When an O atom (bonded to 3 Ga; 2.84 Å from the defect) at an O vacancy holding two H (charge 0; as two H on metals; the missing O was bonded to 3 Ga; nearest metals Ga at 1.9 Å, Ga at 2.3 Å, Ga at 2.4 Å, Ga at 2.9 Å and Ga at 3.0 Å) in amorphous In-Ga mixed oxide with a molar In-to-Ga ratio of 1:2 is calculated with r²SCAN (remark: not checked against measurements; a learned potential made the glass; with the core hole its sign may differ), the O 1s binding energy shift without final-state effects, relative to the O average in the defect-free film is 0.12 eV and the change in the atom's initial-state O 1s binding energy on introducing the defect is -0.07 eV.

We ran r²SCAN on an O atom (bonded to 2 Ga and 1 Zn; 3.67 Å from the defect) at interstitial H (charge +1; as a hydroxyl; nearest metals Ga at 2.4 Å, Ga at 2.4 Å, Ga at 2.5 Å, Ga at 2.9 Å and Zn at 3.1 Å) in amorphous Ga-Zn mixed oxide with a molar Ga-to-Zn ratio of 5:1 (remark: not checked against measurements; a learned potential made the glass; without the cell's charged background, about 0.2 eV higher per unit of positive charge; with the core hole its sign may differ) and found that its O 1s binding energy shift without final-state effects, relative to the O average in the defect-free film is 0.14 eV and its change in the atom's initial-state O 1s binding energy on introducing the defect is 0.20 eV.

We ran r²SCAN on an O atom (bonded to 1 In and 3 Zn; 2.98 Å from the defect) at an O vacancy with one H 2.3 Å away (charge -1; as H on metal; the missing O was bonded to 1 Ga and 3 Zn; the metals nearest to the vacant site are Ga at 1.5 Å, Zn at 1.7 Å, Zn at 1.7 Å, Zn at 2.6 Å and In at 3.4 Å) in amorphous In-Ga-Zn oxide (In:Ga:Zn = 1:3:6) (remark: not checked against measurements; a learned potential made the glass; metals trap two of the electrons, and in HSE06 such forms are almost never as stable as charge +1; without the cell's charged background, about 0.2 eV higher per unit of positive charge; with the core hole its sign may differ) and found that its O 1s binding energy shift without final-state effects, relative to the O average in the defect-free film is -0.10 eV and its change in the atom's initial-state O 1s binding energy on introducing the defect is -0.21 eV.

When an O atom (bonded to 2 Ga; to 1 In and 2 Ga without the defect; 1.99 Å from the defect) at interstitial H (charge -1; as a hydroxyl; nearest metals Zn at 2.5 Å, Ga at 2.5 Å, Ga at 2.6 Å, Zn at 2.9 Å and Ga at 3.1 Å) in amorphous oxide with a metal composition of In:Ga:Zn = 1:2:1 is calculated with r²SCAN (remark: not checked against measurements; a learned potential made the glass; it may ionize in a larger cell; metals trap two of the electrons, and in HSE06 such forms are almost never as stable as charge +1; includes a lasting rearrangement of the glass; without the cell's charged background, about 0.2 eV higher per unit of positive charge; with the core hole its sign may differ), the O 1s binding energy shift without final-state effects, relative to the O average in the defect-free film is -0.93 eV and the change in the atom's initial-state O 1s binding energy on introducing the defect is -0.77 eV.

When an O atom (neighbours Ga at 1.86 Å (which has 5 O), Ga at 1.92 Å (6 O), Ga at 1.95 Å (5 O)) in non-crystalline Ga₂O₃ (non-defective cell, melt-quench realization 7) is calculated with r²SCAN (remark: not checked against measurements; a learned potential made the glass), the O 1s binding energy shift without final-state effects, relative to the O average in the defect-free film is -0.95 eV.

We ran r²SCAN on an O atom (bonded to 3 In and 2 Zn; 3.07 Å from the defect) at an O vacancy (charge +2; the missing O was bonded to 3 In and 1 Zn; nearest metals Zn at 2.0 Å, In at 2.4 Å, In at 2.5 Å, In at 2.6 Å and In at 3.3 Å) in amorphous In-Zn mixed oxide with a molar In-to-Zn ratio of 2:1 (remark: not checked against measurements; a learned potential made the glass; without the cell's charged background, about 0.2 eV higher per unit of positive charge; with the core hole its sign may differ) and found that its O 1s binding energy shift without final-state effects, relative to the O average in the defect-free film is -0.02 eV and its change in the atom's initial-state O 1s binding energy on introducing the defect is 0.23 eV.

When an O atom (bonded to 2 Ga and 1 Zn; to 1 In, 2 Ga and 1 Zn without the defect; 1.93 Å from the defect) at an O vacancy (charge +2; the missing O was bonded to 1 In and 3 Ga; nearest metals Ga at 2.1 Å, Ga at 2.2 Å, Ga at 2.3 Å, In at 2.5 Å and Ga at 3.1 Å) in amorphous oxide with a metal composition of In:Ga:Zn = 1:4:1 is calculated with r²SCAN (remark: not checked against measurements; a learned potential made the glass; includes a lasting rearrangement of the glass; without the cell's charged background, about 0.2 eV higher per unit of positive charge; with the core hole its sign may differ), the O 1s binding energy shift without final-state effects, relative to the O average in the defect-free film is 0.34 eV and the change in the atom's initial-state O 1s binding energy on introducing the defect is 0.41 eV.

We ran r²SCAN on an O atom (bonded to 2 In and 1 Ga; 3.60 Å from the defect) at an O vacancy (charge +2; the missing O was bonded to 3 Ga; nearest metals Ga at 2.2 Å, Ga at 2.5 Å, Ga at 2.6 Å, Ga at 2.8 Å and Ga at 3.1 Å) in amorphous In-Ga mixed oxide with a molar In-to-Ga ratio of 2:1 (remark: not checked against measurements; a learned potential made the glass; the structure isn't a minimum in HSE06; without the cell's charged background, about 0.2 eV higher per unit of positive charge; with the core hole its sign may differ) and found that its O 1s binding energy shift without final-state effects, relative to the O average in the defect-free film is -0.38 eV and its change in the atom's initial-state O 1s binding energy on introducing the defect is -0.67 eV.

When an O atom (bonded to 3 Ga; 2.78 Å from the defect) at an O vacancy with one H 2.2 Å away (charge -1; as H on metal; the missing O was bonded to 3 Ga; the metals nearest to the vacant site are Ga at 1.5 Å, Ga at 1.6 Å, Ga at 2.2 Å, In at 3.2 Å and Ga at 3.4 Å) in amorphous In-Ga mixed oxide with a molar In-to-Ga ratio of 1:5 is calculated with r²SCAN (remark: not checked against measurements; a learned potential made the glass; metals trap two of the electrons, and in HSE06 such forms are almost never as stable as charge +1; without the cell's charged background, about 0.2 eV higher per unit of positive charge; with the core hole its sign may differ), the O 1s binding energy shift without final-state effects, relative to the O average in the defect-free film is -0.19 eV and the change in the atom's initial-state O 1s binding energy on introducing the defect is -0.22 eV.

We ran r²SCAN on an O atom (bonded to 1 In, 2 Ga and 1 Zn; 2.97 Å from the defect) at an O vacancy holding two H (charge 0; as two H on metals; the missing O was bonded to 1 In, 1 Ga and 1 Zn; nearest metals Ga at 1.7 Å, Zn at 2.1 Å, In at 2.2 Å, Zn at 3.4 Å and Ga at 3.5 Å) in amorphous oxide with a metal composition of In:Ga:Zn = 2:1:2 (remark: not checked against measurements; a learned potential made the glass; with the core hole its sign may differ) and found that its O 1s binding energy shift without final-state effects, relative to the O average in the defect-free film is 0.56 eV and its change in the atom's initial-state O 1s binding energy on introducing the defect is -0.28 eV.

When an O atom (bonded to 2 In and 2 Ga; to 1 In and 2 Ga without the defect; 3.56 Å from the defect) at an O vacancy holding one H (charge -1; as H on metal; the missing O was bonded to 3 In and 1 Ga; nearest metals Ga at 1.9 Å, In at 2.4 Å, In at 2.6 Å, In at 2.7 Å and In at 3.1 Å) in amorphous In-Ga mixed oxide with a molar In-to-Ga ratio of 1:1 is calculated with r²SCAN (remark: not checked against measurements; a learned potential made the glass; it may ionize in a larger cell; metals trap two of the electrons, and in HSE06 such forms are almost never as stable as charge +1; includes a lasting rearrangement of the glass; without the cell's charged background, about 0.2 eV higher per unit of positive charge; with the core hole its sign may differ), the O 1s binding energy shift without final-state effects, relative to the O average in the defect-free film is 0.74 eV and the change in the atom's initial-state O 1s binding energy on introducing the defect is 0.73 eV.

We ran r²SCAN on an O atom (bonded to 2 Ga and 1 Zn; 3.89 Å from the defect) at interstitial H (charge +1; as a hydroxyl; nearest metals Ga at 2.3 Å, Ga at 2.4 Å, Ga at 2.6 Å, Zn at 2.6 Å and Zn at 3.0 Å) in amorphous Ga-Zn mixed oxide with a molar Ga-to-Zn ratio of 2:1 (remark: not checked against measurements; a learned potential made the glass; without the cell's charged background, about 0.2 eV higher per unit of positive charge; with the core hole its sign may differ) and found that its O 1s binding energy shift without final-state effects, relative to the O average in the defect-free film is 0.21 eV and its change in the atom's initial-state O 1s binding energy on introducing the defect is 0.46 eV.